We ran PBE+D3(BJ) on a sheet of Ge2MoCrTe6 in R3 (2 layers) and found that its energy of cleavage is 0.51 J m-2.
We ran PET-MAD-S 1.6+D3(BJ) (machine-learned potential) on a sheet of MoSSe in P-3m1 (2 layers) and found that its energy of cleavage is 0.48 J m-2.
When a 2D sheet of Cd₂AsI in P3m1 (3 layers) is calculated with PET-OMAD-S+D3(BJ) (machine-learned potential), the energy of cleavage is 0.39 J m-2.
We ran MACE-MPA-0+D3(BJ) (machine-learned potential) on a 2D sheet of HfZrS₂Se₂ in Cm (1 layer) and found that its energy of cleavage is 0.44 J m-2.
We ran PBE+D3(BJ) on a 2D sheet of germanium monophosphide (GeP) in C2/m (1 layer) (remark: doubtful: the k-mesh, or the interpolation on it, may be too coarse) and found that its energy of cleavage is 0.74 J m-2.
When a 2D sheet of carbon (C) in R3̄m (5 layers) is calculated with rev-vdW-DF2, the energy of cleavage is 0.41 J m-2.
We ran rev-vdW-DF2 on a 2D sheet of r-boron nitride in R3m (1 layer) and found that its energy of cleavage is 0.34 J m-2.
When a 2D sheet of In₂SeS in P3̄m1 (3 layers) is calculated with PBE+D3, the energy of cleavage is 0.30 J m-2.
When a 2D sheet of In₂SbI in P6₃mc (1 layer) is calculated with PBE+D3(BJ), the energy of cleavage is 0.24 J m-2.
When a 2D sheet of 2H-tin(IV) sulfide (2 layers) is calculated with optB88-vdW, the energy of cleavage is 0.39 J m-2.
We ran optB88-vdW on a 2D sheet of stannous oxide (SnO) in Pmn2₁ (3 layers) and found that its energy of cleavage is 0.40 J m-2.
We ran MACE-MPA-0+D3(BJ) (machine-learned potential) on a 2D sheet of 3R-molybdenum(IV) sulfide (3 layers) and found that its energy of cleavage is 0.63 J m-2.
We ran PET-MAD-S 1.6+D3(BJ) (machine-learned potential) on a 2D sheet of t-barium tin tetrafluoride (2 layers) and found that its energy of cleavage is 0.31 J m-2.
When a sheet of GeBiSbTe4 in R3m (2 layers) is calculated with DFT-LDA, the energy of cleavage is 0.35 J m-2.
We ran PBE+D3(BJ) on a 2D sheet of InGaSeTe in P3m1 (2 layers) and found that its energy of cleavage is 0.29 J m-2.
We ran PBE+D3(BJ) on a 2D sheet of ZrSnSe₄ in P2/m (2 layers) and found that its energy of cleavage is 0.41 J m-2.